First-principles data

G0W0@r2SCAN run on monoclinic Mg3Si4B6F40 (C2) finished: calculated excess of the least direct gap over the band gap by G0W0, before the exciton = 0.00 eV